{"formula": "amorphous In-Zn-O with In:Zn = 1:3", "case": "Zn atom (bonded to 4 O; 3.54 Å from the defect) at interstitial H (charge +1; as a hydroxyl; nearest metals Zn at 2.4 Å, In at 2.5 Å, Zn at 2.5 Å, In at 2.6 Å and Zn at 3.0 Å)", "xc": "LAK on r2SCAN geometries", "remark": "such values missed their lab check; a learned potential made the glass", "C_Q(⁶⁷Zn) [MHz]": 37.0}
{"formula": "amorphous In-Ga-Zn oxide (In:Ga:Zn = 1:1:4)", "case": "Zn atom (bonded to 3 O and 1 H; to 4 O without the defect; 1.84 Å from the defect) at an O vacancy holding two H (charge 0; as two H on metals; the missing O was bonded to 1 In, 1 Ga and 2 Zn; nearest metals Ga at 1.8 Å, Zn at 2.1 Å, In at 2.4 Å, Zn at 2.6 Å and Ga at 3.3 Å)", "xc": "HSE06 on r2SCAN geometries", "remark": "such values missed their lab check; a learned potential made the glass", "C_Q(⁶⁷Zn) [MHz]": -29.1}
{"formula": "amorphous Ga-Zn oxide (Ga:Zn = 1:5)", "case": "Zn atom (neighbours O at 1.97, 1.98 and 2.00 Å; H at 1.68 Å; nearest metal Ga at 3.12 Å; 1.68 Å from the defect) at an O vacancy holding one H (charge +1; as H on metal; the missing O was bonded to 1 Ga and 3 Zn; nearest metals Zn at 1.7 Å, Zn at 2.1 Å, Zn at 2.2 Å, Ga at 3.0 Å and Zn at 3.4 Å)", "xc": "LAK on r2SCAN geometries", "remark": "such values missed their lab check; a learned potential made the glass", "C_Q(⁶⁷Zn) [MHz]": -3.9, "asymmetry η_Q of the quadrupole coupling tensor": 0.65}
{"formula": "amorphous In-Zn oxide (In:Zn = 1:2)", "case": "Zn atom (bonded to 4 O; 2.94 Å from the defect) at an O vacancy with one H 2.9 Å away (charge -1; as H on metal; the missing O was bonded to 4 Zn; the metals nearest to the vacant site are Zn at 1.5 Å, Zn at 1.6 Å, Zn at 1.8 Å, Zn at 2.3 Å and Zn at 3.2 Å)", "xc": "r²SCAN", "remark": "such values missed their lab check; a learned potential made the glass; it may ionize in a larger cell; metals trap two of the electrons, and in HSE06 such forms are almost never as stable as charge +1", "C_Q(⁶⁷Zn) [MHz]": 34.5, "asymmetry η_Q of the quadrupole coupling tensor": 0.21}
{"formula": "amorphous In-Ga-Zn oxide (In:Ga:Zn = 1:3:6)", "case": "Zn atom (bonded to 5 O; to 4 O without the defect; 3.43 Å from the defect) at an O vacancy with one H 4.0 Å away (charge -1; as H on metal; the missing O was bonded to 2 Ga and 2 Zn; the metals nearest to the vacant site are Ga at 1.3 Å, Zn at 1.8 Å, Zn at 2.0 Å, Zn at 3.1 Å and Ga at 3.6 Å)", "xc": "HSE06 on r2SCAN geometries", "remark": "such values missed their lab check; a learned potential made the glass; metals trap two of the electrons, and in HSE06 such forms are almost never as stable as charge +1; includes a lasting rearrangement of the glass", "C_Q(⁶⁷Zn) [MHz]": 17.8}
{"formula": "amorphous Ga-Zn-O with Ga:Zn = 1:2", "case": "Zn atom (bonded to 4 O; 3.51 Å from the defect) at an O vacancy with one H 2.1 Å away (charge +1; as H on metal; the missing O was bonded to 3 Ga; the metals nearest to the vacant site are Ga at 1.9 Å, Ga at 2.2 Å, Ga at 2.4 Å, Zn at 2.6 Å and Zn at 2.7 Å)", "xc": "LAK on r2SCAN geometries", "remark": "such values missed their lab check; a learned potential made the glass", "C_Q(⁶⁷Zn) [MHz]": 29.6}
{"formula": "amorphous 5:1:6 indium-gallium-zinc oxide", "case": "Zn atom (bonded to 4 O; 2.97 Å from the defect) at interstitial H (charge +1; as a hydroxyl; nearest metals In at 2.5 Å, In at 2.6 Å, In at 2.7 Å, Ga at 2.7 Å and Zn at 3.0 Å)", "xc": "LAK on r2SCAN geometries", "remark": "such values missed their lab check; a learned potential made the glass", "C_Q(⁶⁷Zn) [MHz]": 19.1}
{"formula": "amorphous In-Zn oxide (In:Zn = 2:1)", "case": "Zn atom (bonded to 4 O; 3.67 Å from the defect) at two interstitial H from a split H2 (charge 0; as one H on metal and a hydroxyl; the metals nearest to either H are Zn at 1.6 Å, Zn at 2.4 Å, In at 2.5 Å, Zn at 2.6 Å and In at 2.7 Å)", "xc": "HSE06 on r2SCAN geometries", "remark": "such values missed their lab check; a learned potential made the glass; the sign means little, as η is near 1", "C_Q(⁶⁷Zn) [MHz]": -20.5}
{"formula": "amorphous In-Zn-O with In:Zn = 1:5", "case": "Zn atom (bonded to 4 O; 3.67 Å from the defect) at an O vacancy (charge 0; the missing O was bonded to 4 Zn; nearest metals Zn at 1.6 Å, Zn at 1.7 Å, Zn at 1.8 Å, Zn at 2.5 Å and In at 3.0 Å)", "xc": "LAK on r2SCAN geometries", "remark": "such values missed their lab check; a learned potential made the glass; it may ionize in a larger cell", "C_Q(⁶⁷Zn) [MHz]": 14.9}
{"formula": "amorphous Ga-Zn-O with Ga:Zn = 1:1", "case": "Zn atom (bonded to 4 O; 2.42 Å from the defect) at an O vacancy with one H 2.2 Å away (charge -1; as H on metal; the missing O was bonded to 1 Ga and 3 Zn; the metals nearest to the vacant site are Ga at 1.5 Å, Zn at 1.7 Å, Zn at 1.8 Å, Zn at 2.0 Å and Ga at 3.3 Å)", "xc": "HSE06 on r2SCAN geometries", "remark": "such values missed their lab check; a learned potential made the glass; metals trap two of the electrons", "C_Q(⁶⁷Zn) [MHz]": 20.8}
{"formula": "amorphous Ga-Zn-O with Ga:Zn = 2:1", "case": "Zn atom (bonded to 4 O; 3.11 Å from the defect) at interstitial H (charge -1; as H on metal; nearest metals Ga at 1.6 Å, Zn at 2.5 Å, Zn at 3.0 Å, Zn at 3.1 Å and Zn at 3.2 Å)", "xc": "HSE06 on r2SCAN geometries", "remark": "such values missed their lab check; a learned potential made the glass; usually not the lowest form at this charge; the sign means little, as η is near 1", "C_Q(⁶⁷Zn) [MHz]": -19.5}
{"formula": "a-InGaZnO₄ obtained at a quenching rate of 270 K ps⁻¹", "case": "Zn atom (bonded to 4 O; 3.58 Å from the defect) at an O vacancy with one H 2.7 Å away (charge -1; as H on metal; the missing O was bonded to 1 In, 1 Ga and 1 Zn; the metals nearest to the vacant site are In at 1.3 Å, Ga at 1.6 Å, Zn at 2.7 Å, In at 3.1 Å and Ga at 3.4 Å)", "xc": "LAK on r2SCAN geometries", "remark": "such values missed their lab check; a learned potential made the glass; metals trap two of the electrons, and in HSE06 such forms are almost never as stable as charge +1", "C_Q(⁶⁷Zn) [MHz]": 26.5}